r2SCAN+rVV10 predicts that the band of the rock of CH3 bonded to C (mixed with the rock of CH2 bonded to C and N; the 3rd highest in wavenumber of 4 such; one mode per cell) at the reacting site after the step Ge-H* + Hf(NEtMe)4 → Ge-Hf(NEtMe)3* + HNEtMe on 2×1-reconstructed (100) face of germanium with one hydrogen atom chemisorbed on every dimer atom (1.3 nm² cell) (remark: not checked against measurements; this method's intensities are noisy on Si and Ge, and weak ones by twofold or more; the product may have lower forms) has an IR band intensity per simulation cell (electric field along the surface normal) of 0.4 km/mol.
r2SCAN+rVV10 predicts that the band of the Si-Si stretch of SiH2 bonded to Cl and Si (mixed with the motion of the slab's own bonds; one mode per cell) at the reacting site after the step SiH3Cl(g) → SiH2Cl* + H* (at the two atoms of one dimer (bare Si and bare Si)) on clean Si(001)-(2×1) surface (2.4 nm² cell) (remark: not checked against measurements; this method's intensities are noisy on Si and Ge, and weak ones by twofold or more; the product may have lower forms) has an IR band intensity per simulation cell (electric field along the surface normal) of 0.2 km/mol.